According to DFT (PBEsol), Al₃BN₂P₂ in P3m1, #156 has a lowest zone-center optical phonon frequency (negative if imaginary) of 86.41 cm⁻¹.
According to PET-OMat-S (machine-learned potential), Ca6Pt5Ag in Cmmm has a lowest zone-center optical phonon frequency (negative if imaginary) of 21.09 cm⁻¹.
At the DFT (PBEsol) level, ordered Sn₀.₅Ge₀.₂₅Si₀.₂₅ in P3̄m1, #164 shows a lowest zone-center optical phonon frequency (negative if imaginary) of 27.94 cm⁻¹.
According to PET-MAD-S 1.6 (machine-learned potential), Hf₂GeN in P6₃/mmc, #194 has a lowest zone-center optical phonon frequency (negative if imaginary) of 74.05 cm⁻¹.
At the DFT (PBEsol) level, CsKZnSn in Ama2, #40 shows a lowest zone-center optical phonon frequency (negative if imaginary) of 36.72 cm⁻¹.
According to DFT (PBEsol), YNi2Zn4 in P42/mnm has a lowest zone-center optical phonon frequency (negative if imaginary) of 69.85 cm⁻¹.
According to DFT (PBEsol), Ta5Ru in Cmmm has a lowest zone-center optical phonon frequency (negative if imaginary) of 104.2 cm⁻¹.
According to EAM (force field), Mg₅Zr₄ in I4/mmm, #139 has a lowest zone-center optical phonon frequency (negative if imaginary) of 108.1 cm⁻¹.
According to DFT (PBEsol), Sr₂Au in Pnnm, #58 has a lowest zone-center optical phonon frequency (negative if imaginary) of 39.18 cm⁻¹.
According to DFT (PBEsol), Rh₄PtAl₅ in P4/mmm, #123 has a lowest zone-center optical phonon frequency (negative if imaginary) of 57.76 cm⁻¹.
At the MACE-MPA-0 (machine-learned potential) level, TiIrCoAl in P4mm shows a lowest zone-center optical phonon frequency (negative if imaginary) of 139.5 cm⁻¹.
According to PET-OMat-S (machine-learned potential), InAl₃N₂As₂ in P3m1, #156 has a lowest zone-center optical phonon frequency (negative if imaginary) of 53.66 cm⁻¹.
According to DFT (PBEsol), In₂GaP₂Sb in I4̄m2, #119 has a lowest zone-center optical phonon frequency (negative if imaginary) of 40.99 cm⁻¹.
According to DFT (PBEsol), TiCrN in P4/nmm, #129 has a lowest zone-center optical phonon frequency (negative if imaginary) of 191.7 cm⁻¹.
According to DFT (PBEsol), Zn₃Se₂Te in Cc, #9 has a lowest zone-center optical phonon frequency (negative if imaginary) of 47.97 cm⁻¹.
According to MACE-MPA-0 (machine-learned potential), Mg3HfNi4 in P4/mmm has a lowest zone-center optical phonon frequency (negative if imaginary) of 65.51 cm⁻¹.